Calculations on As substituting for Ge in a sheet of GeSbTe3 (14.3% As) with r²SCAN yield a thickness between the outermost atoms of 7.268 Å, a mean distance between the dopant and its 3 nearest neighbours of 2.762 Å and a change in the in-plane area per atom of 0.576 %.
With r²SCAN, we obtain for CsRbMgFeH6 (P3m1) a bulk modulus B_0 of 23 GPa.
With LDA, we obtain for a (100)-oriented slab of Ca₂Au₂Zn (~11 Å thick, indexed on the ordered crystal's axes) (remark: doubtful) an average DOS within approximately ±0.2 eV of the Fermi level of 0.437 states/eV per atom.
With HSE06, we obtain for the (100) surface plane of tetragonal BaIrGe (P4/nmm, tetragonal) (slab thickness = 8.4 Å) (remark: doubtful: it includes the strain energy of another functional's geometry) a surface energy of 0.77 J/m^2.
With HSE06, we obtain for the (100) surface of Ir5Rh4 (I4/mmm) (12.1 Å film) a calculated energy band gap of 0.00 eV.
With WC, we obtain for the (110) surface plane of MnP-type PtGe (Pnma, orthorhombic) (slab thickness = 6.2 Å) a vacuum work function of 4.71 eV.
Calculations on orthorhombic Ca₃Pt₃NiPd₂Ge₆ (F222, orthorhombic) with MACE-MPA-0 (machine-learned potential) (remark: doubtful: the cell and its end members may not have kept one structure) yield an alloy formation enthalpy from the I-4m2 parent compounds CaPtPdGe₂ and CaPtNiGe₂ of -6.396 meV/atom.
With HSE12s, we obtain for the (100) surface plane of monoclinic Co₄PtNi₈ (C2/m, monoclinic) (slab thickness = 11.7 Å) a calculated energy band gap of 0.00 eV.
With PET-OMat-S (machine-learned potential), we obtain for the neutral mercury vacancy in cubic BeHg₃Te₄ (P-43m, cubic) (vs. pure elements, 32 atoms/cell) an E_f of 1.04 eV.
With PBEsol, we obtain for a neutral Zr vacancy (site 1 of 2) in Zr6GaAl (P-6m2) (24-atom cell, from the pure elements) an E_f of 1.97 eV.
Calculations on tetragonal AgCuCdGeSe₄ (I-4, tetragonal) with HSE06 yield a calculated maximum bandgap in the neighbourhood of the Fermi energy of 0.793 eV and a calculated energy separation between the highest filled and lowest empty states of 0.793 eV.
Calculations on the (110) surface plane of cubic Sc₂PdAg (Fm-3m, cubic) (slab thickness = 9.4 Å) with AM05 yield an average DOS within approximately ±0.2 eV of the Fermi level of 0.875 states/eV per atom.
With PBEsol, we obtain for an antimony-on-selenium substitution in rock-salt CdSe (substitution level 1/27) (remark: doubtful) a substitution energy of 1.67 eV.
Calculations on a (110) film of IrRh4 (about 8 Å thick ({210} on the underlying cubic axes), with Co for the outermost Rh) with mBEEF yield an average DOS within approximately ±0.2 eV of the Fermi level of 1.124 states/eV per atom, a spin polarization around the Fermi energy of -3.54 % and a maximum atom-resolved spin moment of 2.077 Bohr magnetons.
Calculations on the (110) surface plane of tetragonal MgZr₂Pt (P4mm, tetragonal) (slab thickness = 4.7 Å) with r²SCAN yield a vacuum work function of 3.67 eV.
With LDA, we obtain for a neutral Mg-on-Sb antisite in Mg7Sb (P-6m2) (48-atom cell) (remark: doubtful) an average DOS within approximately ±0.4 eV of the Fermi level of 0.394 states/eV per atom.
Calculations on monoclinic Fe₃Ni₂Cu (C2, monoclinic) with PBEsol+DMFT yield a largest paramagnetic-state d-shell local moment at long times of 2.158 Bohr magnetons and a largest instantaneous d-electron local moment of 2.525 Bohr magnetons.
With r²SCAN, we obtain for rhombohedral Mg₂Y₃CrS₈ (R-3m, rhombohedral) a lattice constant a of 7.758 Å and a lattice parameter c of 18.71 Å.
With PBEsol, we obtain for the (010) surface plane of orthorhombic ordered K₀.₆Na₀.₄I (Immm, orthorhombic) (slab thickness = 3.4 Å) a surface energy of 0.11 J/m^2.
Calculations on the (11-20) surface plane of trigonal MnPbTeO₆ (P312, trigonal) (slab thickness = 7.7 Å) with HSE06 (remark: not the ground state) yield a calculated energy band gap of 2.66 eV.
With HISS+SOC, we obtain for a (11-20)-oriented slab of Y₃C (roughly 7 Å in thickness, outermost Y sites occupied by Lu) a calculated energy band gap of 0.00 eV.
With PBEsol, we obtain for a nitrogen-on-oxygen substitution (3-fold site) in rhombohedral NaNiAsO₄ (R-3, rhombohedral) (substitution level 1/24) a calculated energy separation between the highest filled and lowest empty states of 0.168 eV.
With r2SCAN+D3(BJ), we obtain for a sheet of PbCdI4 (C2/m) (1 layer) an ionization energy of 6.41 eV.
With PBEsol, we obtain for a (100)-oriented slab of MgLa₂Ga₂ (around 8 Å in thickness, indices relative to the ordered structure's axes, outermost Ga exchanged for Sn) a vacuum work function of 3.08 eV.